Sc2O3 (space group Ia-3) (on the lattice of Y2O3) was studied in DFT-r2SCAN, where its electron effective mass m* equals 1.78 m_e.
LiZnAlF6 (space group P312, No. 149) was studied in DFT-PBE, where its electron effective mass m* equals 0.57 m_e.